Simulation summary

crystal & symmetry & system & theory & result \\
\hline
NaCdSi (sodium cadmium silicide) & P4/nmm & at the lattice parameters of NaAlSi & r2SCAN+rVV10 & density of states N(E) averaged over approximately E_F ± 0.2 eV 0.284 states/eV per atom \\
PbZnSeTe & P3m1 & - & HSE06@PBE & calculated min. direct gap 1.565 eV \\
SnHg3Se2Te2 & Cmm2 & - & DFT-PBEsol & modulus of rigidity (Hill average) 10.30 GPa; polycrystalline Young's modulus (Hill) 27.65 GPa; Poisson's ratio ν_H in the Hill approximation 0.342; longitudinal sound speed in the polycrystalline material 2.357 km s⁻¹; transverse sound velocity v_t of the polycrystalline aggregate 1.155 km s⁻¹; Debye temperature from elastic constants 123.7 K \\
CsBrI6 & R-3m & - & HSE06+BSE & median photon energy hν for optical transitions 2.621 eV \\
Hf3PtS6Se2 & P3m1 & - & r2SCAN+rVV10 & hole eff. mass (directional harmonic avg.) 2.001 m0 \\
Ga5NP2As2 & R3m & - & PET-OMAD-S (machine-learned potential) & ΔE_f -0.23 eV/atom \\
tetragonal CHN & - & at a pressure of 2 GPa & MS-PBEl & calculated min. direct gap 6.957 eV \\
CH5NS2 & Pc & at 4 GPa & PBEsol+D3(BJ) & calculated E_gap 1.43 eV \\